DFT results

Calculations on Ge2Si9C (P3m1) (-0.8% biaxial strain in the (0001) plane) with PBE+D3 yield a density of states within about 0.4 eV of the Fermi level of 0.079 states/eV per atom, an energy relative to the unstrained cell of 1.649 meV/atom and a mean in-plane stress, positive in tension of -1.739 GPa.

Calculations on SnSi5C6 (P3m1) with PET-OMat-S (machine-learned potential) yield a shear modulus (Hill average) of 155.7 GPa, a Young's modulus (Hill average) of 364.1 GPa, an elastic constant C11 of 397.9 GPa, an elastic constant C12 of 86.60 GPa, an elastic constant C13 of 51.19 GPa and an elastic constant C33 of 476.8 GPa.